Computed values

We ran r2SCAN+D3(BJ)-ATM on a neutral Ge-on-P antisite in Fr2GeP2 (space group No. 72) (30-atom cell, from the pure elements) and found that its ΔEf is 1.31 eV. When CdYCsBr6 (space group No. 149) is calculated with DFT (PBEsol), the Hill shear modulus is 4.36 GPa, the isotropic Young's modulus in the Voigt–Reuss–Hill (VRH) scheme is 11.71 GPa, the elastic stiffness constant C11 is 23.44 GPa, the elastic stiffness constant C12 is 11.98 GPa and the elastic stiffness constant C13 is 9.61 GPa. We ran PET-OMAD-S (machine-learned potential) on an In5N4P(11-20) slab (space group No. 160) (5.4 Å film) and found that its surface energy γ is 1.09 J m-2. When Si on the Sn site in kesterite-type SnZnCu2S4 (20% Si) is calculated with hybrid DFT (HSE06), the calculated largest gap near EF is 1.623 eV and the calculated gap between the highest occupied and lowest unoccupied levels is 1.623 eV. We ran DFT (PBEsol) on an Al6MnSi2(10-10) slab (space group No. 189) (5.9 Å film) and found that its vacuum work function is 4.18 eV. When a TbB12(0 0 1) slab (space group No. 225) (7.4 Å film) is calculated with PET-OMat-S (machine-learned potential), the surface energy γ is 3.34 J m-2. When NiTlO3 (space group No. 62) is calculated with DFT (PBEsol) (remark: doubtful), the heat of formation is -0.74 eV per atom. When an In2VZr3C2(11-20) slab (space group No. 156) (4.9 Å film) is calculated with DFT (r2SCAN), the surface energy γ is 1.94 J m-2. When As on the Te site (site 5 of 7) in HgCd5MgTe7 (space group No. 1) (1 in 14) is calculated with WC (remark: doubtful: it includes the strain energy of another functional's geometry), the energy of substitution is 1.35 eV. We ran PET-OMat-S (machine-learned potential) on a neutral Au-site vacancy (13-fold site) in AlAg3Au4 (space group No. 123) (32-atom cell, from the pure elements) and found that its ΔEf is 0.71 eV. We ran DFT-LDA on Ga2AlAsSb2 (space group C222) and found that its heat of formation is -0.22 eV per atom. We ran SevenNet-0 (machine-learned potential) on Al3Cr2 (space group No. 213) (remark: without LO-TO splitting) and found that its highest optical phonon frequency at Γ is 298 1/cm.